Calculated properties

We ran HSE06 on Sr on Hf's site next to Sr on Hf's site in HfO2 (Pca21) (charge 0, spin 1, about C1 symmetry) (remark: the electron may be partly the host's own) and found that its net spin on all the Hf atoms is -0.05 electrons, its net spin on all the O atoms is 2.02 electrons and its net spin on all the Sr atoms is 0.03 electrons. When the V_Al–Br complex in rhodium aluminide (RhAl) (Pm$\bar{3}$m) (bromine with 8 Rh and 6 Al in its coordination shell) is calculated with PBEsol on rescaled r2SCAN geometries (remark: not checked against measurements; the small cell strains the interstitial, raising its energy), the binding energy of interstitial Br to the vacancy (positive if they attract, without zero-point energy) is 5.99 eV and the binding energy of interstitial Br to the vacancy (positive if they attract, with zero-point energy from r2SCAN) is 6.01 eV. When the reaction 3 Hf(N(CH3)2)4(g) + 5 (CH3)2NNH2(g) → Hf3N4(s) + 17 CH3NCH2(g) + 12 H2(g) + NH3(g) is calculated with RPBE//rev-vdW-DF2 (remark: this method missed its lab check, putting depositions too far uphill), the electronic reaction energy is 8.38 eV, the reaction free energy with each gas at 1 bar (200 °C) is -9.74 eV, the reaction free energy with each gas at 1 bar (300 °C) is -12.74 eV and the reaction free energy with each gas at 1 bar (400 °C) is -15.77 eV. We ran HSE06 on r2SCAN geometries on GaSb (F-43m) (in shear on (110) along [1-10], other stresses relaxed) (remark: the same calculation in r2SCAN missed its lab check; a rough estimate, from a coarse k-mesh) and found that its ideal shear strength (estimated at r2SCAN's peak strain) is 4.99 GPa. When Al(C$_2$H$_5$)$_3$(a) → Al(C$_2$H$_5$)$_2$(a) + C$_2$H$_5$(a) on Al-terminated Al$_3$Ti(110) with 2.9 adsorbed CH$_3$CH(CH$_3$)O per nm² (slab area 1.4 × 10⁻¹⁴ cm² per cell) is calculated with harmonic transition-state theory on optB88-vdW//rev-vdW-DF2 (remark: the same calculation in rev-vdW-DF2 missed its lab check on clean surfaces' barriers; an adsorbed state may be short-lived; the layer rearranges into a lower form than its reference; may be too fast, as any rise to the separated fragments isn't counted), the log10 of the forward rate constant in s⁻¹ (200 °C) is 6.3, the log10 of the forward rate constant in s⁻¹ (300 °C) is 7.0 and the log10 of the forward rate constant in s⁻¹ (400 °C) is 7.5. When a hydrogen interstitial next to a zinc atom occupying a gallium lattice site in gallium monophosphide (GaP) (charge 0, atom: Zn with 1 H at 1.89 Å and 3 P at 2.29 Å, part of the defect) is calculated with PBEsol ΔSCF on r2SCAN geometries (remark: such values missed their lab check, which had only other elements; one k-point can split like atoms by about 0.3 eV), the core-level Zn 2p binding-energy shift (relative to Zn on Ga's site at charge -1) is 0.87 eV. When a zirconium monovacancy in zirconium(IV) silicate (ZrSiO$_4$) (I4$_1$/amd) (M$_{tot}$ = 1 μ_B at q = +1, M$_{tot}$ = 0 μ_B at q = 0) is calculated with r2SCAN (remark: the spin is unsure; such energies were too low in their lab check), the vertical emission energy if radiative (electron capture at charge +1) is 3.71 eV and the vertical photoionization energy (hole release from charge +1) is 1.53 eV. When a free-standing slab model of the anatase (I41/amd) TiO$_2$ (101) surface containing 6 cation layers (2×1 supercell, non-passivated, 2 Al_Ti and 1 V_O in each 39 Å² cell, dopants placed in the outermost cation layer) is calculated with LDA on r2SCAN+rVV10 geometries (remark: the same calculation in r2SCAN+rVV10 missed its lab check), the segregation energy from the film's middle (negative if favorable) is -0.153 eV per Al. We ran HSE06 + one-dimensional multiphonon theory on Al on Ti's site in anatase TiO2 (I41/amd) (net spin 2 μB at charge +1 and 1 μB at charge 0) (remark: the same atoms are lower as another defect; the host also self-traps holes; from an extrapolated curve; such values missed their lab check badly, and real capture can be far faster) and found that its direct multiphonon capture cross-section at 300 K (hole capture at charge 0) is 4.3e-15 cm², its direct multiphonon capture cross-section at 150 K (hole capture at charge 0) is 4.8e-15 cm², its direct multiphonon capture cross-section at 450 K (hole capture at charge 0) is 4.1e-15 cm², its direct multiphonon capture coefficient at 300 K (hole capture at charge 0) is 4.1e-08 cm³/s and its activation energy of the capture cross-section near 300 K (hole capture at charge 0) is 0.00 eV. When thermal ALD of TiN on N/Ti-terminated TiN(100) from Ti(N(CH3)2)3Cp, then NH3 (doses: 10 Pa for 2 s then 100 Pa for 10 s, with 5 s purges) is calculated with a mean-field microkinetic model on optB88-vdW//rev-vdW-DF2 (worse than guessing on published processes) (remark: this model missed its lab check; the model lacks some of a nitride's states, so a lack of growth may be false; growth from the precursor alone may be false; the model has no sink for the precursor's carbon, so any that stays limits growth; no sign that the precursor is stable), the highest temperature of the ALD window (scanned from 50 to 400 °C) is 375 °C. We ran r2SCAN+rVV10 on Co/Cu(100) (single Co adatom, 0.25 ML N) (remark: the added element's arrangement is assumed) and found that its distance to the nearest N atom (at the easiest hop's saddle) is 1.69 Å, its height above the clean surface's outermost atom (at the easiest hop's saddle) is 1.39 Å, its Bader charge (at the easiest hop's saddle) is 0.53 e and its magnitude of its Hirshfeld spin moment (at the easiest hop's saddle) is 1.90 μB. We ran r2SCAN on an O atom (neighbours Ga at 1.84 Å (which has 5 O), Ga at 1.88 Å (4 O), Ga at 2.05 Å (4 O); 2.45 Å from the defect) at an O vacancy with one H 2.2 Å away (charge -1; as H on metal; the missing O was bonded to 3 Ga; the metals nearest to the vacant site are Ga at 1.5 Å, Ga at 1.6 Å, Ga at 2.2 Å, In at 3.2 Å and Ga at 3.4 Å) in amorphous indium-gallium oxide (1:5 In:Ga) (remark: such values missed their lab check; a learned potential made the glass; metals trap two of the electrons, and in HSE06 such forms are almost never as stable as charge +1) and found that its quadrupole coupling C_Q of ¹⁷O is 5.96 MHz and its field-gradient asymmetry η is 0.64. When Nb in place of one Co atom 0.1 Å below the Co/Si-terminated CoSi(100) surface is calculated with RPBE on rescaled rev-vdW-DF2 geometries (remark: the same calculation in rev-vdW-DF2 missed its lab check on pure metals), the segregation energy (from the like site 4.3 Å deep, negative if this site is favored) is -1.37 eV. We ran r2SCAN+rVV10 on a short-circuited Mo(110)/Hf$_{0.5}$Zr$_{0.5}$O$_2$(001)/Mo(110) capacitor with a polar Pca2_1 film (8 cation planes thick, ordered alloy, bcc Mo strained to fit the film, abrupt single-domain model, polarization counted from cubic fluorite, with Al in place of the metal of the electrode's first plane at its top interface, polarized toward the top interface, at the interface that the polarization points toward) (remark: not checked against measurements) and found that its areal density of contacts from the film's O to the electrode's Al is 7.6 per nm², its shortest length of contacts from the film's O to the electrode's Al is 1.77 Å, its mean length of contacts from the film's O to the electrode's Al is 1.81 Å, its areal density of contacts from the film's Hf to the electrode's Al is 12.6 per nm², its shortest length of contacts from the film's Hf to the electrode's Al is 2.80 Å and its mean length of contacts from the film's Hf to the electrode's Al is 3.20 Å. When Ga on Zr's site next to N on O's site in monoclinic ZrO2 (P21/c) (charge -1, spin 1/2, on the O site with 3 Zr at a mean 2.09 Å, about C1 symmetry, nucleus: O with 1 Ga at 1.93 Å and 2 Zr at 2.01 to 2.13 Å, 2.82 Å from the atom with the most spin) is calculated with HSE06 (remark: this charge is never the stable one), the net p spin on the atom (in its PAW sphere) is 0.008 electrons. When GaN(0001) with a 3:4 F:top-layer Ga ratio, after substitution of 5.7 N nm⁻² by 3 F apiece (periodic surface cell, 1.05 nm² in area) is calculated with r2SCAN+rVV10 (remark: a rebuilt layer, which a real surface needn't reach; the polar slab has an unscreened field), the mean Bader charge before the modification (surface Ga bonded to 1 F of the added atoms) is 1.71 e, the mean Bader charge after the modification (surface Ga bonded to 1 F of the added atoms) is 1.80 e, the mean length of the intact back bonds to F, N before the modification (surface Ga bonded to 1 F of the added atoms) is 1.944 Å and the mean length of the intact back bonds to F, N after the modification (surface Ga bonded to 1 F of the added atoms) is 1.912 Å. We ran r2SCAN ΔSCF on HSE06 geometries on a Ga atom (bonded to 1 H at 1.90 Å and 4 N at 1.93 to 2.02 Å; bonded to the added H; 3.3 Å into the Al0.25Ga0.75N from the interface at the metal face (0001) of Al0.25Ga0.75N) at interstitial H (charge -1; 2.6 Å into the Al0.25Ga0.75N from the interface at the metal face (0001) of Al0.25Ga0.75N) in a stack of Si$_3$N$_4$ on polar-face Al$_{0.25}$Ga$_{0.75}$N (remark: atoms' shifts narrowly missed their lab check; one small model of the interface) and found that its core-level Ga 2p binding-energy shift (relative to the same atom without the defect) is -0.69 eV. When the gas-phase reaction Mo(iPr-amd)3 + NH3 → Mo(NH2)(iPr-amd)2 + HiPr-amd (iPr-amd: N,N'-diisopropylacetamidinato) is calculated with transition-state theory on PBE0-D3(BJ) (remark: not checked against measurements; the saddle lies below the separated products; a ground state's spin is unsure; the barrier from the reactants' complex may be much higher), the log10 of the rate per molecule in s⁻¹ under 100 Pa of the co-reactant (200 °C) is -0.6, the log10 of the rate per molecule in s⁻¹ under 100 Pa of the co-reactant (300 °C) is 0.4 and the log10 of the rate per molecule in s⁻¹ under 100 Pa of the co-reactant (400 °C) is 0.7. When an oxygen monovacancy next to a fluorine atom occupying an oxygen lattice site in alpha-aluminium oxide (total magnetic moment 0 μB for q = +3 and 1 μB for q = +2, metastable configuration at q = +3) is calculated with r2SCAN (remark: the pair isn't bound at some charges; such values missed their lab check), the relaxation energy (charge +3, from the geometry of charge +2) is 1.53 eV, the Huang Rhys factor (charge +3, from the geometry of charge +2) is 25, the effective phonon energy (charge +3, along the +3/+2 configuration coordinate) is 53 meV, the relaxation energy (charge +2, from the geometry of charge +3) is 1.56 eV, the Huang Rhys factor (charge +2, from the geometry of charge +3) is 25 and the effective phonon energy (charge +2, along the +3/+2 configuration coordinate) is 53 meV. We ran r2SCAN+rVV10//rev-vdW-DF2 on the N$_2$H$_4$* → 2 NH$_2$* step on Ru(0001) bearing an adlayer of 5.9 C$_2$H$_5$/nm² (slab area 1.02 × 10⁻¹⁴ cm² per cell) (remark: not checked against measurements) and found that its reaction energy (each species adsorbed separately) is -1.51 eV. When layered hexagonal (held flat) GaN with Sr on 8.33% of the cation sites and Si on 8.33% of the cation sites (stress-free, one quasi-random Ga40Sr4Si4N48 cell) is calculated with r2SCAN+rVV10, the effective coordination number of Ga is 3.7, the mean bond length of Ga is 1.964 Å, the effective coordination number of Sr is 4.6, the mean bond length of Sr is 2.356 Å, the effective coordination number of Si is 4.5 and the mean bond length of Si is 1.859 Å. We ran r2SCAN on an added nitrogen atom in amorphous Ta$_{75}$Si$_{25}$ (in one cell, at the highest saddle of the easiest endless path, with nearby atoms Ta 1.96, Ta 1.97, Ta 2.05, Ta 2.08 Å away) (remark: a learned potential made the glass) and found that its Bader charge of N is -1.62 e, its rough partial volume of N is 9.7 Å³ and its largest displacement of a host atom (one of Ta) is 0.38 Å. When substitutional Nb_Al in the a-Al$_2$O$_3$-based stack between TiN(001) electrodes, O excess 5.2 nm⁻² (2.2 angstrom from the electrode's outer atomic plane at interface no. 1, bonding partners 1 N and 5 O, 8.6×10¹³ per square centimetre) is calculated with PBEsol (remark: one site in one model), the number of Bader electrons that the electrode gains from the defect is 0.60 and the Bader charge of the Nb atom is 2.65 e. We ran transition-state theory with Eckart tunneling on CCSD(T)//ωB97X-D3(BJ) on the gas-phase insertion SiCl4 + GeH2 → GeH2ClSiCl3 (remark: the same calculation in ωB97M-V missed its lab check on rates; may be far slower at low pressure; its basis overbinds saddles with such heavy atoms, so the barrier is probably too low) and found that its log10 of the rate constant in cm³ molecule⁻¹ s⁻¹ (100 °C, high-pressure limit) is -16.1, its log10 of the rate constant in cm³ molecule⁻¹ s⁻¹ (200 °C, high-pressure limit) is -15.5, its log10 of the rate constant in cm³ molecule⁻¹ s⁻¹ (300 °C, high-pressure limit) is -15.1 and its log10 of the rate constant in cm³ molecule⁻¹ s⁻¹ (400 °C, high-pressure limit) is -14.8.